Calculated properties

formula  method  grain boundary specific resistivity [fΩ m²]
Σ13(510) GB in Mo  r²SCAN (our DFT code, on a learned potential's structure)  0.5671
Ru bicrystal boundary on (21-30)  r²SCAN (our DFT code, on a learned potential's structure)  0.5854
a Σ3(111) grain boundary in Cu with its roomy atom taken out, in a 2-fold cell  r²SCAN (CP2K, on a learned potential's structure)  0.2309
Σ13(510) CSL boundary in Cu containing a substitutional S impurity on the crowded site and a vacancy on the spacious site  r²SCAN (CP2K, on a learned potential's structure)  0.5271